{"formula": "SrPd4Sn4", "sg": "I4/m, #87", "xc": "r2SCAN", "reflectance at 450 nm [%]": 58, "reflectance at 550 nm [%]": 62, "reflectance at 633 nm [%]": 63, "reflectance at 650 nm [%]": 63}
{"formula": "La2Ni3IrSi4", "sg": "P4mm, #99", "xc": "r2SCAN", "reflectance at 450 nm [%]": 41, "reflectance at 550 nm [%]": 48, "reflectance at 633 nm [%]": 49, "reflectance at 650 nm [%]": 50}
{"formula": "La2Pd6Ge3", "sg": "P-62m", "xc": "r2SCAN", "reflectance at 450 nm [%]": 50, "reflectance at 550 nm [%]": 53, "reflectance at 633 nm [%]": 53, "reflectance at 650 nm [%]": 54}
{"formula": "La2AgZn3Al4", "sg": "P-4m2, #115", "xc": "r2SCAN", "reflectance at 450 nm [%]": 55, "reflectance at 550 nm [%]": 57, "reflectance at 633 nm [%]": 58, "reflectance at 650 nm [%]": 58}
{"formula": "TaCoGa", "sg": "P-6m2, #187", "xc": "r2SCAN", "reflectance at 450 nm [%]": 55, "reflectance at 550 nm [%]": 52, "reflectance at 633 nm [%]": 52, "reflectance at 650 nm [%]": 51}
{"formula": "Zr4ZnGaN2", "sg": "P-6m2, #187", "xc": "r2SCAN", "reflectance at 450 nm [%]": 53, "reflectance at 550 nm [%]": 51, "reflectance at 633 nm [%]": 52, "reflectance at 650 nm [%]": 53}
{"formula": "ScRh2In", "sg": "Fm-3m, #225", "xc": "r2SCAN", "reflectance at 450 nm [%]": 45, "reflectance at 550 nm [%]": 39, "reflectance at 633 nm [%]": 54, "reflectance at 650 nm [%]": 56}
{"formula": "Y2Pd5Cu", "sg": "Pbam, #55", "xc": "r2SCAN", "reflectance at 450 nm [%]": 57, "reflectance at 550 nm [%]": 54, "reflectance at 633 nm [%]": 53, "reflectance at 650 nm [%]": 52}
{"formula": "Sn3TeS2", "sg": "Immm, #71", "xc": "r2SCAN+rVV10", "reflectance at 450 nm [%]": 64, "reflectance at 550 nm [%]": 60, "reflectance at 633 nm [%]": 61, "reflectance at 650 nm [%]": 61}
{"formula": "Y3Si5", "sg": "Fdd2", "xc": "r2SCAN", "reflectance at 450 nm [%]": 49, "reflectance at 550 nm [%]": 54, "reflectance at 633 nm [%]": 52, "reflectance at 650 nm [%]": 51}
{"formula": "Sc5RhIn4", "sg": "P4/mmm, #123", "xc": "r2SCAN", "reflectance at 450 nm [%]": 47, "reflectance at 550 nm [%]": 47, "reflectance at 633 nm [%]": 48, "reflectance at 650 nm [%]": 48}
{"formula": "LaMg2Ni", "sg": "Cmcm, #63", "xc": "r2SCAN", "reflectance at 450 nm [%]": 60, "reflectance at 550 nm [%]": 62, "reflectance at 633 nm [%]": 62, "reflectance at 650 nm [%]": 62}
{"formula": "La2Ni4Ge3Sb", "sg": "P-4m2, #115", "xc": "r2SCAN", "reflectance at 450 nm [%]": 40, "reflectance at 550 nm [%]": 47, "reflectance at 633 nm [%]": 47, "reflectance at 650 nm [%]": 47}
{"formula": "AgSF", "sg": "P-1", "xc": "r2SCAN", "reflectance at 450 nm [%]": 30, "reflectance at 550 nm [%]": 42, "reflectance at 633 nm [%]": 42, "reflectance at 650 nm [%]": 43}
{"formula": "Ba2Zn3Al4Si", "sg": "P-4m2, #115", "xc": "r2SCAN", "reflectance at 450 nm [%]": 58, "reflectance at 550 nm [%]": 55, "reflectance at 633 nm [%]": 56, "reflectance at 650 nm [%]": 55}
{"formula": "CaY2Mg6", "sg": "P6/mmm, #191", "xc": "r2SCAN", "reflectance at 450 nm [%]": 59, "reflectance at 550 nm [%]": 60, "reflectance at 633 nm [%]": 62, "reflectance at 650 nm [%]": 62}
{"formula": "NdCo4B", "sg": "P6/mmm", "xc": "r2SCAN", "reflectance at 450 nm [%]": 54, "reflectance at 550 nm [%]": 57, "reflectance at 633 nm [%]": 59, "reflectance at 650 nm [%]": 60}
{"formula": "Ca7In10", "sg": "R-3m, #166", "xc": "r2SCAN", "reflectance at 450 nm [%]": 58, "reflectance at 550 nm [%]": 61, "reflectance at 633 nm [%]": 61, "reflectance at 650 nm [%]": 61}
{"formula": "Rh3ZnIn2", "sg": "P4/mmm, #123", "xc": "r2SCAN", "reflectance at 450 nm [%]": 50, "reflectance at 550 nm [%]": 53, "reflectance at 633 nm [%]": 54, "reflectance at 650 nm [%]": 54}
{"formula": "MnRuRhGa", "sg": "F-43m, #216", "xc": "r2SCAN", "reflectance at 450 nm [%]": 50, "reflectance at 550 nm [%]": 52, "reflectance at 633 nm [%]": 55, "reflectance at 650 nm [%]": 55}
{"formula": "CaLaZn4", "sg": "F-43m", "xc": "r2SCAN", "reflectance at 450 nm [%]": 67, "reflectance at 550 nm [%]": 72, "reflectance at 633 nm [%]": 65, "reflectance at 650 nm [%]": 67}
{"formula": "Fe5Si", "sg": "Cmmm", "xc": "r2SCAN", "reflectance at 450 nm [%]": 49, "reflectance at 550 nm [%]": 54, "reflectance at 633 nm [%]": 58, "reflectance at 650 nm [%]": 58}
{"formula": "MgHf4InN2", "sg": "P-6m2, #187", "xc": "r2SCAN", "reflectance at 450 nm [%]": 53, "reflectance at 550 nm [%]": 48, "reflectance at 633 nm [%]": 50, "reflectance at 650 nm [%]": 50}
{"formula": "BaPdSb", "sg": "I41md", "xc": "r2SCAN+rVV10", "reflectance at 450 nm [%]": 27, "reflectance at 550 nm [%]": 41, "reflectance at 633 nm [%]": 44, "reflectance at 650 nm [%]": 43}
{"formula": "LaPt3", "sg": "R-3m, #166", "xc": "r2SCAN", "reflectance at 450 nm [%]": 56, "reflectance at 550 nm [%]": 58, "reflectance at 633 nm [%]": 61, "reflectance at 650 nm [%]": 61}
{"formula": "Ba2CuAl", "sg": "Amm2, #38", "xc": "r2SCAN", "reflectance at 450 nm [%]": 45, "reflectance at 550 nm [%]": 52, "reflectance at 633 nm [%]": 53, "reflectance at 650 nm [%]": 52}
{"formula": "YAl3Ge3", "sg": "R-3, #148", "xc": "r2SCAN", "reflectance at 450 nm [%]": 52, "reflectance at 550 nm [%]": 46, "reflectance at 633 nm [%]": 44, "reflectance at 650 nm [%]": 45}
{"formula": "Mo3AuN", "sg": "Pm-3m, #221", "xc": "r2SCAN", "reflectance at 450 nm [%]": 56, "reflectance at 550 nm [%]": 62, "reflectance at 633 nm [%]": 62, "reflectance at 650 nm [%]": 63}
{"formula": "Ca5Zn6", "sg": "Cmmm, #65", "xc": "r2SCAN", "reflectance at 450 nm [%]": 67, "reflectance at 550 nm [%]": 70, "reflectance at 633 nm [%]": 76, "reflectance at 650 nm [%]": 77}
{"formula": "ZnIn2Ga2", "sg": "R-3m", "xc": "r2SCAN", "reflectance at 450 nm [%]": 91, "reflectance at 550 nm [%]": 91, "reflectance at 633 nm [%]": 91, "reflectance at 650 nm [%]": 91}
{"formula": "SrPd4In", "sg": "F-43m, #216", "xc": "r2SCAN", "reflectance at 450 nm [%]": 64, "reflectance at 550 nm [%]": 61, "reflectance at 633 nm [%]": 63, "reflectance at 650 nm [%]": 64}
{"formula": "Sr2Ag3In4Ga", "sg": "P-4m2, #115", "xc": "r2SCAN", "reflectance at 450 nm [%]": 51, "reflectance at 550 nm [%]": 62, "reflectance at 633 nm [%]": 67, "reflectance at 650 nm [%]": 68}